Compound  Symmetry  System  Method  Remark  Result
Mn$_3$Ge$_2$  R$\bar{3}$m, no. 166  -  DFT-LDA  -  density of states within about 0.4 eV of the Fermi level 1.301 states/eV per atom; spin polarisation near the Fermi level 21.12 %; largest spin moment on one atom 1.690 μB
Hf$_4$SnAsN$_2$  P$\bar{6}$m2, no. 187  neutral V$_\text{N}$, 32-atom supercell  HLE17  doubtful  density of states within about 0.4 eV of the Fermi level 0.454 states/eV per atom
Zr$_3$IrRh$_2$Zn$_3$  P31m, no. 157  neutral N$_\text{i}$, 27-atom supercell  r2SCAN+SOC  -  density of states within about 0.4 eV of the Fermi level 0.623 states/eV per atom
Ta$_2$AuAl  P4/mmm, no. 123  Hg$_\text{Al}$, 1/8 substitution  GGA-PBEsol  -  density of states within about 0.4 eV of the Fermi level 0.574 states/eV per atom
BaRh$_3$Ge$_2$  P6/mmm, no. 191  -  DFT-LDA  doubtful  density of states within about 0.4 eV of the Fermi level 0.386 states/eV per atom
Pt$_5$P$_2$  C2/c, no. 15  -  r²SCAN  -  density of states within about 0.4 eV of the Fermi level 0.400 states/eV per atom
beta-WB  Cmcm  V substituting for W, 1 in 14  GGA-PBEsol  -  density of states within about 0.4 eV of the Fermi level 0.386 states/eV per atom
SrCa$_5$Ag$_6$  P2/m, no. 10  neutral V$_\text{Ag}$ (next to 6 Ag, 6 Ca and 2 Sr), 24-atom supercell  HSE12s  -  density of states within about 0.4 eV of the Fermi level 0.601 states/eV per atom
YPtAs  P6$_3$/mmc, no. 194  Hf$_\text{Y}$ (site 1 of 2), 1/12 substitution  MS-B86bl  -  density of states within about 0.4 eV of the Fermi level 0.283 states/eV per atom
SnGe15  P-42m  In substituting for Ge (site 1 of 6), 3.33% In  GFN1-xTB (tight binding)  -  density of states within about 0.4 eV of the Fermi level 0.127 states/eV per atom
Sc$_4$PdZnAl$_2$  R$\bar{3}$m, no. 166  neutral V$_\text{Al}$, 32-atom supercell  HSE  -  density of states within about 0.4 eV of the Fermi level 0.461 states/eV per atom
Ni$_2$InBi  P$\bar{6}$m2, no. 187  -  SCAN+rVV10  -  density of states within about 0.4 eV of the Fermi level 0.613 states/eV per atom